Calculated properties

| Compound | Space group | System | Functional | Remark | Result |
|---|---|---|---|---|---|
| gaseous GaCl3(OH2) | - | name: aquatrichlorogallium | binary-encounter-Bethe (BEB) theory on G0W0 levels//ωB97X-D3(BJ) | not checked against measurements | electron energy at the ionization cross section maximum 74 eV |
| O vacancy near the HfO₂/In-terminated InP(001) interface | - | 0.3 Å into the amorphous HfO2 from interface 1, the upper cation-terminated (001) face of InP against HfO2, at a site bonded to 1 Hf + 2 In | HSE | one site in one model; shallow levels aren't counted; includes a wider rearrangement of the stack; a lower structure may be missing | charge state stable throughout the band gap of InP 2 e |
| α-quartz GeO2 | P3121 | Cl migration by the interstitial mechanism, path: the lowest for long-range travel along one line, charge +1 | HSE | not checked against measurements | lowest principal component of the activation elastic dipole tensor, transition state minus the orientation average of the ground state (positive if the crystal expands) -1.4 eV; ΔP_2 (ΔP_1 ≤ ΔP_2 ≤ ΔP_3), principal values of the saddle-point elastic dipole minus the orientation-averaged ground-state dipole, positive = expansive 3.5 eV; highest principal value of the activation elastic dipole tensor (saddle point minus orientation-averaged ground state, positive for expansion) 5.4 eV |
| amorphous mixed oxide of indium, gallium and zinc in the atomic proportions 4:2:3 | - | Ga atom (bonded to 4 O and 1 H; to 4 O without the defect; 1.76 Å from the defect) at an O vacancy with one H 3.7 Å away (charge -1; as H on metal; the missing O was bonded to 1 In, 1 Ga and 2 Zn; the metals nearest to the vacant site are Zn at 1.6 Å, In at 2.0 Å, In at 2.2 Å, Zn at 2.3 Å and Ga at 3.0 Å) | r²SCAN | not checked against measurements; a learned potential made the glass; it may ionize in a larger cell; metals trap two of the electrons, and in HSE06 such forms are almost never as stable as charge +1; without the cell's charged background, about 0.2 eV higher per unit of positive charge; with the core hole its sign may differ | initial-state Ga 1s core-level shift (CLS) from the mean Ga binding energy in the defect-free film 0.17 eV; change in the atom's initial-state Ga 1s binding energy on introducing the defect -0.13 eV |
| InGaZnO₄ with an amorphous structure | - | reaction Ga-O + H2O → Ga-OH + H-O of one molecule with one Ga-O bond, at one typical 1.84 Å bond of the attacked GaO4 unit, leaving O shared by 2 Ga and 1 Zn, its other bonds at 118° and 122° to this one | r2SCAN+rVV10 | not checked against measurements; a learned potential made the glass; other bonds change too; the search is unsure in glasses with a metal; includes a lasting rearrangement of the glass | reactant complex energy with respect to the isolated molecule and the empty glass 1.12 eV |
| the aqueous oxidation of the Si-Si bond of SiF3-SiF3 (a cluster model of silicon) by peracetic acid | - | 3 further explicit waters, etchant at 1 mol/L, multistep oxidation | ωB97M-V/C-PCM//B3LYP-D4 | this method missed its lab check | Gibbs energy of the fourth intermediate relative to the separated reactants (with the bond whole, 25 °C) -1.6 kJ/mol; Gibbs energy of the fifth transition state relative to the separated reactants (2 Si-O bonds form, Si-Si breaks and O-O breaks, 25 °C) 16.7 kJ/mol; ΔG_PC relative to isolated reactants (T = 25 °C) -584.9 kJ mol⁻¹ |
| homogeneous gas-phase protolytic reaction between TaBr₄F and HF producing TaBr₃F₂ and HBr | - | - | transition-state theory with Eckart tunneling on r2SCAN-D4//ωB97X-D3(BJ) | the same calculation in ωB97M-V missed its lab check on rates | log₁₀ of the second-order rate constant (cm³ molecule⁻¹ s⁻¹) in the infinite-pressure limit at 100 °C -10.9; log₁₀ of the second-order rate constant (cm³ molecule⁻¹ s⁻¹) in the infinite-pressure limit at 200 °C -11.3; log₁₀ of the second-order rate constant (cm³ molecule⁻¹ s⁻¹) in the infinite-pressure limit at 300 °C -11.6; log₁₀ of the second-order rate constant (cm³ molecule⁻¹ s⁻¹) in the infinite-pressure limit at 400 °C -11.7 |
| interstitial H near the interface of pseudomorphic Ge on Si(001) | - | 5.8 Å into the Ge from interface 1, bonded to 2 Ge at charge +1, bonded to 1 Ge at charge -1 | HSE | one site in one model; one charge is only metastable; a charge may be bound only by the small cell; this method missed its lab check | thermodynamic charge-state transition energy (0/-1) from the top of the germanium valence band -0.25 eV; CTL (0/-1) depth below the Ge CBM 0.69 eV; thermodynamic charge-state transition energy (0/-1) from the top of the silicon valence band 0.71 eV; CTL (0/-1) depth below the Si CBM 0.41 eV |
| antipolar orthorhombic Pbca ZrO₂ with cation fractions of 3.12% calcium and 3.12% tungsten | - | zero pressure, one Zr₃₀CaWO₆₄ SQS | DFT-LDA | not checked against measurements | shortest cell edge in the pseudocubic setting 4.988 Å; intermediate pseudocubic lattice constant 5.034 Å; largest of the three pseudocubic cell lengths 5.210 Å |
| substitutional Hf on the Ta site in amorphous Ta₅₀N₃₂O₁₈ | - | unweighted average over sites | r²SCAN | not checked against measurements; a learned potential made the glass; sites were chosen for an easy hop of the host's atom | attractive interaction energy with a neighbouring Ta vacancy (negative if repulsive) 0.26 eV; migration energy for exchange with a neighbouring Ta vacancy 0.94 eV; vacancy-assisted diffusion activation energy measured from the Ta self-diffusion value (difference of migration barriers, less the binding to the vacancy) -0.87 eV |
| bare wurtzite ZnO(10-10) | - | ligand transfer O* + PF5 → O-PF4* + F*, which hands F to a top Zn atom (originally bonded to 3 O), 1.34 nm² cell | transition-state theory on RPBE//r2SCAN+rVV10 | not checked against measurements | log10 of the surface reaction rate constant in s⁻¹ at 150 °C, from the adsorbed state 9.9; log10 of the surface reaction rate constant in s⁻¹ at 250 °C, from the adsorbed state 10.5; log10 of the surface reaction rate constant in s⁻¹ at 350 °C, from the adsorbed state 10.9 |
| homogeneous gas-phase protolytic reaction between VOCl₃ and CH₃OH producing VO(CH₃O)Cl₂ and HCl | - | - | transition-state theory with Eckart tunneling on r2SCAN-D4//ωB97X-D3(BJ) | the same calculation in ωB97M-V missed its lab check on rates | log₁₀ of the second-order rate constant (cm³ molecule⁻¹ s⁻¹) in the infinite-pressure limit at 100 °C -17.3; log₁₀ of the second-order rate constant (cm³ molecule⁻¹ s⁻¹) in the infinite-pressure limit at 200 °C -16.6; log₁₀ of the second-order rate constant (cm³ molecule⁻¹ s⁻¹) in the infinite-pressure limit at 300 °C -16.1; log₁₀ of the second-order rate constant (cm³ molecule⁻¹ s⁻¹) in the infinite-pressure limit at 400 °C -15.8 |
| uncovered (110) face of molybdenum | - | band of the symmetric W-F stretch of F bonded to Mo and W (mixed with the Mo-F stretch of F bonded to Mo and W; one mode per cell) at the reacting site after the step WF4* → WF3* + F* (earlier: WF6 dissociates at its bond to F, then the fragment gives F to the face), 1.1 nm² surface cell | GGA-PBEsol | such values missed their lab check in r2SCAN+rVV10; the product may have lower forms | band position (harmonic approximation) 483 1/cm |
| zinc-blende CdTe | - | Fᵢ, minimum-energy geometry along the jump path | GGA-PBEsol | not checked against measurements | relaxation volume in charge state -1 with the Fermi level at the valence band maximum -3.0 Å³; V_rel (q = -1, E_F = CBM) -14.3 Å³ |
| polar o-phase (Pca21) HfO₂(001) with CoAl(110) top and bottom contacts shorted together | - | sharp-interface monodomain model, 8 cation planes, CoAl (CsCl prototype) strained to the film's in-plane cell, cubic fluorite reference for P | LDA on r2SCAN+rVV10 geometries | the same calculation in HSE06 missed its lab check; the electrode is strained by up to 7.3% | hole barrier height for polarization directed toward the interface 1.91 eV |
| Cu | #225 | ordered substitutional alloy with Zr occupying 1/16 of the Cu sites, neutral Cu15Zr cell of symmetry Fmmm | r²SCAN | - | average lattice constant a (per host unit cell) 3.649 Å |